Simulation summary

Task: estimate the PBEsol result for Se$_{\mathrm{I}}$ in AgFeI$_{4}$ (I-4) (12.5% Se) (remark: not the ground state).
Answer: total spin moment m$_{s}$ of the cell 8.959 Bohr magnetons and maximum site-projected spin moment 3.433 Bohr magnetons